| compound | system | functional | final length of the Ta-H bond formed in the reaction [Å] |
|---|---|---|---|
| SiO2(101) (α-cristobalite, 4.9 single silanols/nm²) | reaction O-Ta(NMe2)4* → O-TaH(NMe2)3* + MeN=CH2 (β-hydride elimination; following O-H* + Ta(NMe2)5 → O-Ta(NMe2)4* + HNMe2; the grafted Ta is bonded to one O of the surface), calculated in a cell of 1.63 square nanometers | r2SCAN+rVV10 | 1.76 |